Calculated properties

compound & space group & case & functional & remark & result \\
\hline
AlNbMoO7 (aluminum niobium molybdenum oxide) & P1 & - & r2SCAN+rVV10 & - & ΔE_f -2.68 eV atom⁻¹ \\
SnMoSe5 & P1 & - & r2SCAN+rVV10 & - & theoretical E_gap 0.00 eV \\
CdAlSbSe & Pmn21 & - & r2SCAN+rVV10 & - & net spin moment 0.00 μB/atom \\
Mn3ReN4 (manganese rhenium nitride) & P-43m & - & r²SCAN & - & G-modulus 43 GPa; modulus of elasticity in tension 117 GPa \\
PdTe2 & P63mc & - & r²SCAN & - & center of gravity of the occupied Pd d-projected DOS -4.04 eV \\
SrSiAs2 & I-42d & (101) facet & r²SCAN & may be polar & specific surface energy 0.75 J m⁻² \\
YBeVO4 (yttrium beryllium vanadium oxide) & P21/m & - & r²SCAN & - & bulk modulus B 175 GPa \\
intermetallic La2PdAgBi4 & P4/nmm & - & r2SCAN+rVV10 & - & theoretical E_gap 0.00 eV \\
InAl(BO3)2 & R-3 & - & r2SCAN, quasi-harmonic to first order & - & α_V/3 at 300 K (r2SCAN) 5.4 ppm/°C; average linear thermal expansion coefficient from 300 to 1000 K calculated with r2SCAN 7.0 ppm/°C; average Grüneisen parameter at 300 K (r2SCAN) 1.12; isochoric temperature derivative of pressure at 300 K from r2SCAN 3.01 MPa/K; α_a (300 K, r2SCAN) 2.9 ppm/°C; coefficient of thermal expansion α_b in the b direction at 300 K calculated with r2SCAN 2.9 ppm/°C \\
lithium beryllium phosphate & R3 & - & r²SCAN & - & ΔE_f -2.70 eV atom⁻¹ \\
CuMnSbO4 & Imma & - & r2SCAN+U & - & atomic volume 12.5 A^3/atom \\
Pr4Mn8GeSi3C4 & P4mm & - & r²SCAN & - & ΔE_f -0.24 eV atom⁻¹ \\
KBa2SrCrTiRu2O12 & R3m & - & r²SCAN & - & largest atom-resolved magnetic moment 1.96 Bohr magnetons; net magnetization 0.00 T; energy gain of the FM state over the most stable alternative spin configuration -193 meV per magnetic atom \\
Sr3SnOSe4 & Pna21 & - & r²SCAN & - & atomic volume 26.5 A^3/atom \\
manganic fluoride & P212121 & - & r2SCAN+U & - & bulk modulus B 24 GPa \\
intermetallic Fe2CoIr3 & Cmmm & (511) facet & r²SCAN & - & specific surface energy 2.68 J m⁻² \\
intermetallic PaMn2Ga2 & I4/mmm & (103) facet & r²SCAN & - & specific surface energy 1.59 J m⁻² \\
Mo3Te5 (molybdenum telluride) & P-1 & - & r2SCAN+rVV10 & - & ΔE_f -0.27 eV atom⁻¹ \\
V2Fe2C3 & C2/m & (112) surface & r²SCAN & - & workfunction 4.46 eV \\
Zn3O(Se2)(TeO3) & P213 & - & r2SCAN+rVV10 & - & theoretical minimum vertical gap between the valence and conduction bands 2.88 eV \\
YBiHfO5 (yttrium bismuth hafnium oxide) & P21/c & - & r2SCAN+rVV10 & - & density 8.21 g/cm^3; signed distance to the hull of all other phases (positive above) 56 meV/atom; E_coh 6.54 eV atom⁻¹ \\
NaLiHgGe (sodium lithium mercury germanide) & P-1 & (021) facet & r2SCAN+rVV10 & - & specific surface energy 0.52 J m⁻² \\
ordered Li3Mg3Ga0.5Al0.5P4 & F-43m & gap: own, wavelength: 1030, thickness: 500 & r²SCAN & - & theoretical absorption onset offset E_onset − E_g 0.10 eV; theoretical Kane energy E_P of the lowest direct interband transition 2.31 eV; refractive index n (λ = 1030 nm) 2.58; birefringence (λ = 1030 nm) 0.000 \\
TaVSbTe6 & P-1 & - & r2SCAN+rVV10 & the magnetic order is undecided & largest atom-resolved magnetic moment 2.00 Bohr magnetons; net magnetization 0.09 T; magnitude of the spin polarisation P at the Fermi energy 2 %; energy gain of the FM state over the most stable alternative spin configuration 2 meV per magnetic atom \\